orthorhombic Ni4MgO8 (Imm2, orthorhombic), temperature: 300 by r2SCAN+U (remark: without scattering by spins) -> largest eigenvalue of κ_lat (r2SCAN+U, phonon BTE, T = 300 K) 20.57 W/(m·K), average lattice thermal conductivity of the isotopically pure crystal at 300 K (BTE, r2SCAN+U) 18.37 W/(m·K), κL along a at 300 K (BTE, r2SCAN+U) 17.32 W/(m·K), b-axis κL at 300 K from the phonon BTE with r2SCAN+U 20.57 W/(m·K), phonon thermal conductivity in the c direction at 300 K from the BTE with r2SCAN+U force constants 16.34 W/(m·K)
tondiite Cu3MgO6H6Cl2, temperature: 300, grain: 50 by r2SCAN+U (remark: without scattering by spins) -> largest eigenvalue of κ_lat (r2SCAN+U, phonon BTE, T = 300 K) 7.97 W/(m·K), average lattice thermal conductivity of the isotopically pure crystal at 300 K (BTE, r2SCAN+U) 6.47 W/(m·K), κL along a at 300 K (BTE, r2SCAN+U) 5.56 W/(m·K), b-axis κL at 300 K from the phonon BTE with r2SCAN+U 5.56 W/(m·K), phonon thermal conductivity in the c direction at 300 K from the BTE with r2SCAN+U force constants 7.97 W/(m·K)
double perovskite MoNiBa2O6, temperature: 300 by r2SCAN+U (remark: without scattering by spins) -> largest eigenvalue of κ_lat (r2SCAN+U, phonon BTE, T = 300 K) 6.61 W/(m·K), average lattice thermal conductivity of the isotopically pure crystal at 300 K (BTE, r2SCAN+U) 6.72 W/(m·K), κL along a at 300 K (BTE, r2SCAN+U) 6.61 W/(m·K), b-axis κL at 300 K from the phonon BTE with r2SCAN+U 6.61 W/(m·K), phonon thermal conductivity in the c direction at 300 K from the BTE with r2SCAN+U force constants 6.61 W/(m·K)
inverse spinel Fe2NiO4 (P4122, tetragonal), temperature: 300 by r2SCAN+U (remark: without scattering by spins) -> largest eigenvalue of κ_lat (r2SCAN+U, phonon BTE, T = 300 K) 28.33 W/(m·K), average lattice thermal conductivity of the isotopically pure crystal at 300 K (BTE, r2SCAN+U) 27.25 W/(m·K), κL along a at 300 K (BTE, r2SCAN+U) 26.34 W/(m·K), b-axis κL at 300 K from the phonon BTE with r2SCAN+U 26.34 W/(m·K), phonon thermal conductivity in the c direction at 300 K from the BTE with r2SCAN+U force constants 28.33 W/(m·K) [measured: Fe2NiO4 (inverse spinel, Fd-3m): thermal conductivity = 3.8 W/(m K) (298 K, approximate value)]
tetragonal Ni2MgF6 (P42/mnm, tetragonal), temperature: 300 by r2SCAN+U (remark: without scattering by spins) -> largest eigenvalue of κ_lat (r2SCAN+U, phonon BTE, T = 300 K) 17.40 W/(m·K), average lattice thermal conductivity of the isotopically pure crystal at 300 K (BTE, r2SCAN+U) 14.45 W/(m·K), κL along a at 300 K (BTE, r2SCAN+U) 12.56 W/(m·K), b-axis κL at 300 K from the phonon BTE with r2SCAN+U 12.56 W/(m·K), phonon thermal conductivity in the c direction at 300 K from the BTE with r2SCAN+U force constants 17.40 W/(m·K)
rhombohedral CuLuO2 (R-3m, rhombohedral), temperature: 300 by r2SCAN+U -> largest eigenvalue of κ_lat (r2SCAN+U, phonon BTE, T = 300 K) 24.94 W/(m·K), average lattice thermal conductivity of the isotopically pure crystal at 300 K (BTE, r2SCAN+U) 22.35 W/(m·K), 4-phonon to total scattering rate ratio τ_4ph⁻¹/τ_tot⁻¹ for heat-carrying modes (phonon BTE, r2SCAN+U, 300 K) 13.0 %, phonon mean free path at 50% cumulative lattice thermal conductivity at 300 K (BTE, r2SCAN+U) 183.0 nm, κL along a at 300 K (BTE, r2SCAN+U) 20.71 W/(m·K), b-axis κL at 300 K from the phonon BTE with r2SCAN+U 20.71 W/(m·K)